DFT results

With DD-PBE0 on HSE06 geometries, we obtain for the Be-Sn pair (Be$_{C}$–Sn$_{C}$) in cubic diamond (C) (charge -1, spin 1/2, about C3v symmetry, nucleus: C with 3 C at 1.52 Å, 1 Be at 1.62 Å and 1 Sn at 2.46 Å, 1.62 Å from the atom with the most spin, mean of 3 alike) an isotropic ¹³C hyperfine coupling constant of 4.75 MHz, a dipolar ¹³C hyperfine coupling constant T (A∥ = a$_{iso}$ + 2T) of 6.80 MHz and a net spin within the atom's Voronoi cell of 0.059 electrons.

Calculations on the Be-Mg pair (Be$_{Si}$–Mg$_{Si}$) in 4H-SiC (4H polytype, charge -1, spin 1/2, on the hexagonal site of Si and the hexagonal site of Si, about C1 symmetry, nucleus: C with 4 Si at 1.88 to 1.91 Å, 2.89 Å from the atom with the most spin) with PBEsol on HSE06 geometries (remark: may be spin-contaminated) yield an isotropic ¹³C hyperfine coupling constant of 11.0 MHz, a dipolar ¹³C hyperfine coupling constant T (A∥ = a$_{iso}$ + 2T) of 9.62 MHz and a net spin within the atom's Voronoi cell of 0.088 electrons.